| compound | system | method | remark | quadrupole coupling C_Q of ¹⁷O [MHz] |
|---|---|---|---|---|
| a-InGaZnO4 (cooling rate 3 K/ps) | O atom (bonded to 1 In, 1 Ga and 2 Zn at 1.89 to 2.16 Å), defect-free, quenched sample 4 | LAK on r2SCAN geometries | such values missed their lab check; a learned potential made the glass | -2.51 |